Within rev-vdW-DF2, the decomposition of surface-bound RhCl(CO)₂ to surface-bound Rh(CO)₂ and Cl on Rh(111) with 7.9 coadsorbed CO per nm² (supercell area of 1.01 nm²) (remark: this method missed its lab check on clean surfaces' barriers; the barrier may be too high, as the path starts above the reactants' lowest state; the layer rearranges into a higher form than its reference, and a lower one may exist; any barrier to entering the layer is left out) is found to have an energy of the transition state relative to the gas-phase reactant of -1.76 eV. Within RPBE//rev-vdW-DF2, CH₃CHCH₂ on Co/Si-terminated CoSi₂(110) (remark: the same calculation in rev-vdW-DF2 missed its lab check) is found to have an adsorption energy (negative if bound) of -0.61 eV and a formation energy (against CH4(g) and H2(g)) of 2.42 eV. Within RPBE-D3//r²SCAN+rVV10, CoCp2 adsorbed on α-cristobalite SiO2(101) with 2.4 OSiMe3 and 2.4 OH per nm² (molecularly adsorbed at 0.61 per nm²) (remark: not checked against measurements; distant slab atoms move, so it may depend on the cell's size; one of several forms of this termination) is found to have an adsorption energy (negative if bound) of -0.44 eV. Within HSE06 hybrid DFT, S on the O site (SO) in InGaZnO₄ (No. 10) (Ga and Zn ordered in rows, charge +3, spin 1/2, on the O site with 3 In and 1 Zn at a mean 2.12 Å, about C1 symmetry, nucleus: Ga with 5 O at 1.86 to 2.15 Å, 4.13 Å from the atom with the most spin) (remark: this charge is never the stable one; the isotropic part lacks core polarization) is found to have a principal ⁶⁹Ga hyperfine value (smallest in size) of -4.14 MHz, a principal ⁶⁹Ga hyperfine value (middle in size) of -4.23 MHz and a principal ⁶⁹Ga hyperfine value (largest in size) of -4.84 MHz. a single Ru adatom on the Cu_0.75Al_0.25 top layer of Cu(111) was studied in r²SCAN+rVV10 (remark: functionals disagree on its spin; the added element's arrangement is assumed), where its distance to the nearest Cu atom (at its lowest site) equals 2.39 Å, its height above the clean surface's outermost atom (at its lowest site) equals 1.71 Å, its Bader charge (at its lowest site) equals -0.33 e and its magnitude of its Hirshfeld spin moment (at its lowest site) equals 2.21 μB. A Hf atom (bonded to 4 N) of intact adsorbed Hf(NMe2)4 on bare W(110) (coverage 0.88 per nm²) was studied in PBEsol ΔSCF on r²SCAN+rVV10 geometries (remark: not checked against measurements; at best metastable, as a reacted form is lower; less sure for a transition metal in a compound), where its core-level Hf 4f7/2 binding-energy shift (relative to Hf bonded to 4 N in gaseous Hf(NMe2)4, after adding the adsorbate-free surface's work function) equals -0.17 eV. The complex formed by H in an interstitial position and C on the Al site (Hᵢ–C_Al) in alpha-Al₂O₃ (No. 167) (charge -1, spin 1/2, about C1 symmetry, nucleus: O with 3 Al at 1.75 to 1.83 Å, 2.31 Å from the atom with the most spin) was studied in HSE06 hybrid DFT (remark: this charge is never the stable one), where its net p spin on the atom (in its PAW sphere) equals 0.047 electrons. the wet-etch step in which aqueous HF₂⁻ breaks the Si-O bond of SiH₂(OH)-OSiH₃ (a cluster representing HSQ) (extra explicit waters: 3, etchant: 1 M, mechanism: associative) was studied in ωB97M-V/SMD//B3LYP-D4 (remark: this method missed its lab check; no saddle was found, so a constrained structure stands in for it), where its Gibbs energy of the second transition state relative to the separated reactants (Si-O breaks and H transfer, 25 °C) equals 40.5 kJ/mol.